Task: estimate the r2SCAN result for BaNi$_{5}$P$_{2}$ (Immm, No. 71).
Answer: mean interband ε2 from 800 to 2500 nm 26

Task: estimate the r2SCAN result for LaIrGe$_{2}$ (Immm, No. 71).
Answer: mean interband ε2 from 800 to 2500 nm 25

Q: What does r2SCAN give for Pd5PtIn2 (Pbam)?
A: The mean interband ε2 from 800 to 2500 nm is 28.

Task: estimate the r2SCAN result for LaNiPdP$_{2}$ (P4/nmm, No. 129).
Answer: mean interband ε2 from 800 to 2500 nm 30

Task: estimate the r²SCAN+rVV10 result for neodymium diantimonide (Cmce, No. 64).
Answer: mean interband ε2 from 800 to 2500 nm 23

Q: What does r2SCAN give for Zr$_{5}$Pb$_{3}$Si (P6$_{3}$/mcm, No. 193)?
A: The mean interband ε2 from 800 to 2500 nm is 24.

Task: estimate the r2SCAN result for Zr$_{3}$RhGa$_{5}$ (P$\bar{6}$2m, No. 189).
Answer: mean interband ε2 from 800 to 2500 nm 22

Q: What does r2SCAN give for Y3Ir2Si2 (Cmcm)?
A: The mean interband ε2 from 800 to 2500 nm is 25.

Task: estimate the r2SCAN result for La$_{5}$RhIn$_{2}$ (Pbam, No. 55).
Answer: mean interband ε2 from 800 to 2500 nm 39

Task: estimate the r2SCAN result for TaNiPtCu (I$\bar{4}$m2, No. 119).
Answer: mean interband ε2 from 800 to 2500 nm 34

Task: estimate the r2SCAN result for Y$_{3}$Zn (Immm, No. 71).
Answer: mean interband ε2 from 800 to 2500 nm 33

Task: estimate the r2SCAN result for VZn$_{3}$ (P4/mmm, No. 123).
Answer: mean interband ε2 from 800 to 2500 nm 28

Q: What does r2SCAN give for BaGa2Si2 (Pnma)?
A: The mean interband ε2 from 800 to 2500 nm is 11.

Task: estimate the r2SCAN result for Ag$_{2}$Au$_{4}$Ga (C2/m, No. 12).
Answer: mean interband ε2 from 800 to 2500 nm 49

Task: estimate the r2SCAN result for Ag$_{5}$AuSn$_{2}$ (Pbam, No. 55).
Answer: mean interband ε2 from 800 to 2500 nm 33

Task: estimate the r2SCAN result for Hf$_{6}$CuZn$_{5}$ (Immm, No. 71).
Answer: mean interband ε2 from 800 to 2500 nm 27

Q: What does r2SCAN give for ScHf$_{2}$Pt$_{2}$ (P4/mbm, No. 127)?
A: The mean interband ε2 from 800 to 2500 nm is 42.

Task: estimate the r2SCAN result for ZrZn$_{2}$Ge (I4/mmm, No. 139).
Answer: mean interband ε2 from 800 to 2500 nm 25

Task: estimate the r2SCAN result for Ti$_{6}$Rh$_{2}$N (P2$_{1}$/c, No. 14).
Answer: mean interband ε2 from 800 to 2500 nm 38

Q: What does r2SCAN give for ScRuSi (Pnma, No. 62)?
A: The mean interband ε2 from 800 to 2500 nm is 26.

Task: estimate the r2SCAN result for MnRhSi (P-62m).
Answer: mean interband ε2 from 800 to 2500 nm 25

Task: estimate the r2SCAN result for Pd$_{4}$CuZn$_{3}$ (I4/mmm, No. 139).
Answer: mean interband ε2 from 800 to 2500 nm 23

Task: estimate the r2SCAN result for Sr$_{2}$PtGa$_{10}$ (I4/mmm, No. 139).
Answer: mean interband ε2 from 800 to 2500 nm 36

Q: What does r2SCAN give for LaCu$_{2}$InSi (P4/nmm, No. 129)?
A: The mean interband ε2 from 800 to 2500 nm is 22.